First-principles data

germanium, Li–In complex (Li_i–In_Ge), at the experimental lattice parameters, charge state 0 / r²SCAN (remark: such values missed their lab check; one k-point can split like atoms by about 0.3 eV) / initial-state EB(defective) − EB(pristine) for Ge 2p, averaged over 3 atoms 2.4 Å from the defect center -0.32 eV / initial-state EB(defective) − EB(pristine) for Ge 2p, averaged over 3 atoms 3.3 Å from the defect center 0.09 eV / initial-state Ge 2p ΔBE referenced to the defect-free host (1 atom, distance to defect center 3.8 Å, algebraic minimum over 2 nonequivalent sites at that distance) -0.42 eV / initial-state ΔEB(Ge 2p) w.r.t. perfect crystal (avg. of 3 atoms at r = 3.8 Å from defect center, higher-valued of 2 site types at this r) 0.14 eV / initial-state Ge 2p core-level binding energy shift relative to the pristine crystal for an atom 4.2 Å from the defect center -0.05 eV / initial-state EB(defective) − EB(pristine) for Ge 2p, averaged over 3 atoms 5.0 Å from the defect center -0.08 eV